1. wurtzite gallium(III) nitride, defect pair of a Fe atom occupying a Ga lattice site and a Zn atom occupying a Ga lattice site, charge 0, spin 2, about C1 symmetry, nucleus: Ga with 4 N at 1.94 to 1.99 Å, 3.19 Å from the atom with the most spin: HSE06 (remark: the isotropic part lacks core polarization) principal value of A(⁶⁹Ga) closest to zero 12.5 MHz, gallium-69 hyperfine parameter along the principal axis of second-strongest coupling 12.9 MHz, principal value of A(⁶⁹Ga) with the greatest magnitude 14.0 MHz
2. beta-gallia, defect pair of a F atom occupying an O lattice site and a Li atom occupying a Ga lattice site, charge +1, spin 1, on the Ga site with 4 O at a mean 1.84 Å and the O site with 3 Ga at a mean 1.91 Å, about Cs symmetry, nucleus: Ga with 4 O at 1.83 to 1.86 Å, 3.31 Å from the atom with the most spin, mean of 2 alike: HSE06 (remark: the isotropic part lacks core polarization) principal value of A(⁶⁹Ga) closest to zero -8.28 MHz, gallium-69 hyperfine parameter along the principal axis of second-strongest coupling -9.01 MHz, principal value of A(⁶⁹Ga) with the greatest magnitude -9.14 MHz
3. zinc-blende gallium(III) arsenide in F-43m, defect pair of a Ga antisite on the As site and a Si atom occupying an As lattice site, charge +1, spin 1, about Cs symmetry, nucleus: Ga with 3 As at 2.42 to 2.45 Å and 1 Ga at 2.55 Å, 2.55 Å from the atom with the most spin, mean of 2 alike: HSE06 (remark: the ground state is unsure; the isotropic part lacks core polarization) principal value of A(⁶⁹Ga) closest to zero 11.9 MHz, gallium-69 hyperfine parameter along the principal axis of second-strongest coupling 12.0 MHz, principal value of A(⁶⁹Ga) with the greatest magnitude 99.4 MHz
4. zinc-blende gallium(III) phosphide, P antisite on the Ga site, charge +1, spin 1/2, about C3v symmetry, nucleus: Ga with 4 P at 2.35 to 2.43 Å, 4.57 Å from the atom with the most spin, mean of 6 alike: HSE06 (remark: the isotropic part lacks core polarization) principal value of A(⁶⁹Ga) closest to zero -3.68 MHz, gallium-69 hyperfine parameter along the principal axis of second-strongest coupling -4.18 MHz, principal value of A(⁶⁹Ga) with the greatest magnitude -5.35 MHz